DFT results

Ni$_2$HfAs$_2$ (P$\bar{3}$m1)
functional: MACE-MPA-0 (machine-learned potential)
frequency of the lowest Γ-point optical mode (negative values denote imaginary frequencies): 80.08 1/cm

LuB$_2$C (010) (Pbam), t$_{film}$ = 13.5 Å
functional: vdW-DF-C09
density of states N(E) averaged over approximately E$_F$ ± 0.2 eV: 0.252 states/eV per atom

Hf3ZrC2N2 (C2/m)
functional: r²SCAN
unit cell dimension a: 10.79 angstrom
lattice constant b: 3.255 angstrom
unit cell dimension c: 5.638 angstrom

AlCu$_5$P (P4/mmm)
functional: HSE
density of states N(E) averaged over approximately E$_F$ ± 0.4 eV: 0.229 states/eV per atom

Zn$_2$AgCu$_3$Si$_2$S$_8$ (C2)
functional: GGA-PBEsol
heat of formation: -0.57 eV per atom

In3Ga3S2Te4 (Cm)
functional: HSE06+D3
unit cell dimension a: 18.81 angstrom
lattice constant b: 4.008 angstrom
unit cell dimension c: 10.37 angstrom
ρ: 5.008 g/cc
average nearest-neighbour interatomic distance: 2.582 angstrom
angle β between the conventional lattice vectors a and c: 106.8 °

AlZr$_3$N, film with its surfaces parallel to the (110) planes, ~10 Å thick, outermost Al replaced by Ga
functional: HISS
density of states N(E) averaged over approximately E$_F$ ± 0.2 eV: 0.504 states/eV per atom

ordered KTa$_{0.5}$Nb$_{0.5}$O$_3$ (Imm2)
functional: r²SCAN
CBM effective mass: 0.48 m0

ordered Mg$_2$Si$_{0.25}$Sn$_{0.75}$ (Pm$\bar{3}$m)
functional: DFT-LDA
heat of formation: -0.20 eV per atom

In$_7$P$_2$Sb$_5$ (Cm)
functional: HISS
calculated energy of the lowest unoccupied state relative to the highest occupied state: 0.058 eV

atokite (SnPd$_3$), Sc on the Pd site, sublattice concentration 1/24
functional: MS-PBEl
remark: doubtful: it includes the strain energy of another functional's geometry
energy of substitution: -1.21 eV

RbHSeO4 (P1), neutral O vacancy (site 3 of 12), 42-atom cell
functional: HISS
calculated largest energy gap near the Fermi level: 5.420 eV
calculated energy of the lowest unoccupied state relative to the highest occupied state: 5.420 eV

MgBa$_2$SbO$_6$ (Fm$\bar{3}$m), As on the Sb site, sublattice concentration 1/4
functional: GGA-PBEsol
density of states N(E) averaged over approximately E$_F$ ± 0.4 eV: 0.620 states/eV per atom

PdGeSe$_3$ (C2/m), Cl on the Se site (site 1 of 3), sublattice concentration 1/18
functional: GGA-PBEsol
calculated largest energy gap near the Fermi level: 0.552 eV
calculated energy of the lowest unoccupied state relative to the highest occupied state: 0.000 eV

AlZn$_2$AgLa$_4$ (10$\bar{1}$0) (R$\bar{3}$m), t$_{film}$ = 7.6 Å
functional: HSE
WF: 2.93 eV

Ti$_7$C$_3$N$_4$ (R$\bar{3}$m), B on the N site (site 2 of 2), 8.33% B doping
functional: HSE
density of states N(E) averaged over approximately E$_F$ ± 0.4 eV: 0.232 states/eV per atom

Sc$_6$Te$_2$Se (010) (C2/m), t$_{film}$ = 5.7 Å
functional: GGA-PBEsol
WF: 3.24 eV

TlMgCsTe$_2$ (010) (C2/m), t$_{film}$ = 4.7 Å
functional: r²SCAN
CBM depth below vacuum: 1.55 eV

Sn$_2$RhIrMg$_4$ (P$\bar{6}$m2), Co on the Rh site, sublattice concentration 1/4
functional: HSEsol
density of states N(E) averaged over approximately E$_F$ ± 0.4 eV: 0.335 states/eV per atom

GaCo$_2$Y$_2$ (C2/c)
functional: PBEsol+DMFT
calculated E$_g$: 0.00 eV

Zr6N2O (Pnnm), (001) surface, 14.6 Å film
functional: r²SCAN
density of states N(E) averaged over approximately E$_F$ ± 0.2 eV: 0.590 states/eV per atom

InLa$_2$Ge (Amm2), neutral In on the La site (next to 3 Ge and 4 In), 28 atoms/cell
functional: GGA-PBEsol
density of states N(E) averaged over approximately E$_F$ ± 0.4 eV: 0.830 states/eV per atom

BiSb$_2$GaTe$_6$ (P1), As on the Te site (site 2 of 6), sublattice concentration 1/18
functional: rVV10
remark: doubtful: the cells may differ in a second way, such as a distortion that only some of them made, so their differences needn't come from the stated change
energy of substitution: 0.45 eV

Pd5S2 (C2/c), (001) surface, 10.7 Å film
functional: r²SCAN
density of states N(E) averaged over approximately E$_F$ ± 0.2 eV: 0.410 states/eV per atom